Calculated properties

Compound, Symmetry, Theory, Result
CsGaS₂-mC16, -, "an optimally tuned hybrid (PBE-based, with a spin-orbit correction)", calculated smallest vertical gap minus fundamental gap at the optimally tuned hybrid level 0.02 eV
Na2Al2Si3O10, P-1, an optimally tuned hybrid (PBE-based), calculated smallest vertical gap minus fundamental gap at the optimally tuned hybrid level 0.00 eV; optimally tuned short-range exact-exchange fraction 36.7 %; spread of the Wannier function used for tuning 0.83 Å²
Cu₃PS₄, #121, "an optimally tuned hybrid (PBE-based, with a spin-orbit correction)", calculated smallest vertical gap minus fundamental gap at the optimally tuned hybrid level 0.00 eV
ZrSn₃O₈, #3, "an optimally tuned hybrid (PBE-based, with a spin-orbit correction)", calculated smallest vertical gap minus fundamental gap at the optimally tuned hybrid level 0.05 eV